DFT results

r2SCAN+rVV10 predicts that the band of the bend of CH bonded to two C and Hf (the highest in wavenumber of 5 such; 2 modes per cell) at the reacting site after the step O-H* + Hf(MeCp)2Me(OMe) → O-Hf(MeCp)2(OMe)* + CH4 on α-cristobalite SiO2(101) surface with 4.9 single silanol groups per nm² (simulation cell of 1.6 nm²) (remark: the product may have lower forms) has a band composition (share of the assigned motion) of 78 %. r2SCAN+rVV10 predicts that the band of the rock of CH2 bonded to C and N (mixed with the rock of CH3 bonded to C; the lower in wavenumber of 2 such; 3 modes per cell) at the reacting site after the step O-H* + Hf(NEtMe)4 → O-Hf(NEtMe)3* + HNEtMe on Si(100)-(2×1), with one OH and one H on each dimer, and every OH on the same side of the row (1.2 nm² cell) (remark: the product may have lower forms) has a band composition (share of the assigned motion) of 45 %. r2SCAN+rVV10 predicts that the band of the antisymmetric Mo-F stretch of F bonded to Mo (mixed with the motion of the slab's own bonds; the higher in wavenumber of 2 such; 2 modes per cell) at the reacting site after the step N-MoF5* + NH3 → N-MoF4(NH2)* + HF (earlier: MoF6 binds at N-H and loses F as HF; one surface proton had also moved) on β-phase Si3N4 (0001) surface with areal densities of 6.0 NH2/nm² and 6.0 NH/nm² (simulation cell of 1.5 nm²) (remark: the product may have lower forms; less sure, as it couples to atoms that were held) has a band composition (share of the assigned motion) of 49 %.